Simulation summary

Q: What does HSE12s give for monoclinic Sc3Au2Ga4 [C2/m, monoclinic]?
A: The theoretical E_gap is 0.00 eV.

Task: estimate the HSE result for a (1 0 0)-oriented tetragonal AgZn2BO4 surface [I-42m, tetragonal] (11.8 Å film).
Answer: theoretical E_gap 2.13 eV

Q: What does HSE give for a (0001)-oriented hexagonal TaSn2 surface [P6_222, hexagonal] (9.8 Å film)?
A: The theoretical E_gap is 0.00 eV.

Q: What does HSEsol give for rhombohedral Cu2SnCl6 [R-3, rhombohedral]?
A: The theoretical E_gap is 2.26 eV.

Task: estimate the HSE result for a (11-20)-oriented hexagonal Hf4GaAsN2 surface [P-6m2, hexagonal] (8.2 Å film).
Answer: theoretical E_gap 0.00 eV

Q: What does r²SCAN give for a (0 1 0)-oriented monoclinic La3Ru2Cu4 surface [C2/m, monoclinic] (4.2 Å film)?
A: The theoretical E_gap is 0.00 eV.

Task: estimate the HSE result for a (0 0 1)-oriented monoclinic Ti4W surface [P2_1/m, monoclinic] (13.8 Å film).
Answer: theoretical E_gap 0.00 eV

Task: estimate the r²SCAN result for LaPtGeN [P4/nmm].
Answer: theoretical E_gap 0.00 eV

Task: estimate the r²SCAN+D3(BJ) result for RhTeBr [P3m1].
Answer: theoretical E_gap 0.96 eV

Task: estimate the HISS result for the (010) surface of Ca2LaTaO6 [C2/m] (11.7 Å film).
Answer: theoretical E_gap 4.76 eV

Q: What does HSE give for orthorhombic Y4CBi2 [Fmmm, orthorhombic]?
A: The theoretical E_gap is 0.00 eV.

Task: estimate the GGA-PBEsol result for monoclinic La2Fe2P2N [C2/m, monoclinic].
Answer: theoretical E_gap 0.00 eV